DFT results

[DFT (PBE)] InGaSc2Al4O12 (space group P-1) (remark: doubtful: the cell and its end members may not have kept one structure): mixing energy relative to InScAl2O6 and GaScAl2O6 in the P21/c structure = 9.297 meV atom⁻¹